Calculated properties

Compound; Case; Functional; Remark; Thermochemical reaction threshold ΔE(0 K) [eV]
H⁻ production by DEA to gas-phase CHFBr with CFBr as the neutral fragment; -; CCSD(T)//ωB97X-D3(BJ); not checked against measurements; 2.48
gas-phase dissociative ionization e⁻ + SnH2(iPr) → SnH(iPr) + H⁺ + 2 e⁻; -; PBE0-D3(BJ)//ωB97X-D3(BJ); not checked against measurements; 15.66
gas-phase ion-pair formation e⁻ + WF5(SMe) → WF4(SMe)⁺ + F⁻ + e⁻; -; ωB97M-V//ωB97X-D3(BJ); not checked against measurements; 9.27
gas-phase DEA reaction e⁻ + IrI → Ir⁻ + I; -; ωB97M-V//ωB97X-D3(BJ); not checked against measurements; 1.18
the gas-phase ion-pair formation e⁻ + OsH4 → OsH3⁺ + H⁻ + e⁻; -; CCSD(T)//ωB97X-D3(BJ); not checked against measurements; 10.67
dissociative electron ionisation of an isolated SnHI3 molecule into SnI3⁺, atomic hydrogen and 2 outgoing electrons; -; PBE0-D3(BJ)//ωB97X-D3(BJ); not checked against measurements; 10.23
gas-phase EI fragmentation pathway MnBr(CO)3 + e⁻ → [MnBr(CO)2]⁺ + CO + 2e⁻; -; PBE0-D3(BJ)//ωB97X-D3(BJ); not checked against measurements; 7.91
gas-phase dissociative electron attachment e⁻ + MoMeCl5 → MoMeCl4⁻ + Cl; -; r2SCAN-D4//ωB97X-D3(BJ); not checked against measurements; -1.90
gas-phase ion-pair formation e⁻ + Te(NMe2)(OH) → Te(OH)⁻ + NMe2⁺ + e⁻; -; r2SCAN-D4//ωB97X-D3(BJ); "not checked against measurements; a ground state's spin is unsure; the ion is taken intact, though it has a lower isomer"; 8.65
electron-induced heterolytic cleavage SiH2FBr → SiH2F⁺ + Br⁻ in the gas phase; -; r2SCAN-D4//ωB97X-D3(BJ); not checked against measurements; 9.01
I⁻ production by DEA to gas-phase RuOI with RuO as the neutral fragment; -; CCSD(T)//ωB97X-D3(BJ); "not checked against measurements; some of this molecule's thresholds have a large triples correction; a ground state's spin is unsure"; -0.43
reaction VBr(g) + e⁻ → V⁺(g) + Br⁻(g) + e⁻; -; PBE0-D3(BJ)//ωB97X-D3(BJ); not checked against measurements; 7.20
reaction IrCl3(OH)(g) + e⁻ → IrCl3⁺(g) + OH⁻(g) + e⁻; -; PBE0-D3(BJ)//ωB97X-D3(BJ); "not checked against measurements; a ground state's spin is unsure"; 10.33
gas-phase ion-pair formation e⁻ + GeH3Ph → GeH3⁻ + Ph⁺ + e⁻; -; CCSD(T)//ωB97X-D3(BJ); not checked against measurements; 10.40
dissociative electron ionisation of an isolated SiF(NH2) molecule into Si(NH2)⁺, atomic fluorine and 2 outgoing electrons; -; r2SCAN-D4//ωB97X-D3(BJ); not checked against measurements; 13.24
fragmentation of an isolated Fe(PF3)2 molecule into Fe(PF3)⁻ and PF3 upon electron attachment; -; B2GP-PLYP-D3(BJ)//ωB97X-D3(BJ); "not checked against measurements; spin-contaminated"; 0.14
Br⁻ production by DEA to gas-phase NbBr3 with NbBr2 as the neutral fragment; -; r2SCAN-D4//ωB97X-D3(BJ); not checked against measurements; 0.45
the gas-phase ion-pair formation e⁻ + AlMe(OiPr) → AlMe⁺ + OiPr⁻ + e⁻; -; r2SCAN-D4//ωB97X-D3(BJ); not checked against measurements; 9.44
the gas-phase dissociative ionization e⁻ + BFI2 → BI2⁺ + F + 2 e⁻; -; ωB97M-V//ωB97X-D3(BJ); not checked against measurements; 13.75
the gas-phase dissociative ionization e⁻ + LuH2 → LuH + H⁺ + 2 e⁻; -; ωB97M-V//ωB97X-D3(BJ); not checked against measurements; 15.67
gas-phase ion-pair formation e⁻ + NHEt → NEt⁺ (rearranged) + H⁻ + e⁻; parent molecule: ethylaminyl radical; ωB97M-V//ωB97X-D3(BJ); not checked against measurements; 9.75
gas-phase dissociative electron attachment e⁻ + HfBr(NMe2) → Hf(NMe2) + Br⁻; -; CCSD(T)//ωB97X-D3(BJ); "not checked against measurements; the spin-orbit correction may lower a closed shell slightly too much"; 1.31
dissociative attachment of a free electron to SiHFI (gas phase, products SiHI⁻ and F); -; r2SCAN-D4//ωB97X-D3(BJ); not checked against measurements; 3.61
the gas-phase dissociative electron attachment e⁻ + GeO(OH) → GeO + OH⁻; -; r2SCAN-D4//ωB97X-D3(BJ); not checked against measurements; 0.20
dissociative electron ionisation of an isolated CH2FCl molecule into CH2F⁺, atomic chlorine and 2 outgoing electrons; -; r2SCAN-D4//ωB97X-D3(BJ); -; 12.73
the gas-phase dissociative ionization e⁻ + PdI2 → PdI + I⁺ + 2 e⁻; -; CCSD(T)//ωB97X-D3(BJ); "not checked against measurements; includes a large, rough spin-orbit shift"; 11.97
gas-phase dissociative electron attachment e⁻ + GaMe(dmae) → GaMe + dmae⁻; dmae: 2-dimethylaminoethoxo; ωB97M-V//ωB97X-D3(BJ); not checked against measurements; 1.02
gas-phase dissociative electron attachment e⁻ + LaH(OMe)2 → LaH(OMe) + OCH3⁻; -; PBE0-D3(BJ)//ωB97X-D3(BJ); not checked against measurements; 3.17
gas-phase EI fragmentation pathway NiCl2(OH2) + e⁻ → NiCl(OH2) + Cl⁺ + 2e⁻; -; PBE0-D3(BJ)//ωB97X-D3(BJ); "not checked against measurements; the double hybrid and the other functionals disagree"; 16.40
gas-phase dissociative ionization e⁻ + ZnEtI → ZnI⁺ + C2H5 + 2 e⁻; -; CCSD(T)//ωB97X-D3(BJ); not checked against measurements; 11.20
the gas-phase dissociative electron attachment e⁻ + SeMe(NHMe) → SeMe⁻ + NHMe; -; B2GP-PLYP-D3(BJ)//ωB97X-D3(BJ); not checked against measurements; 0.53
the gas-phase dissociative ionization e⁻ + GeH2I2 → GeHI2⁺ + H + 2 e⁻; -; r2SCAN-D4//ωB97X-D3(BJ); not checked against measurements; 10.73